Q: What does DFT-HSE06 give for an O vacancy near the interface of SiO2 on polar Al0.25Ga0.75N surfaces (4.7 Å into the amorphous SiO2 from interface 2, the N face, (000-1), of Al0.25Ga0.75N against SiO2, at a site bonded to 2 Si) (remark: one site in one model; its rebonding leaves an atom further out short of a bond; this method missed its lab check)?
A: The thermodynamic charge transition level ε(+2/0) referenced to the Al0.25Ga0.75N valence band maximum is 1.49 eV, the trap level (+2/0) below EC of Al0.25Ga0.75N is 2.23 eV, the thermodynamic transition level ε(+2/0) relative to the valence band maximum of amorphous SiO2 is 2.32 eV and the CTL (+2/0) depth below the a-SiO2 CBM is 5.15 eV.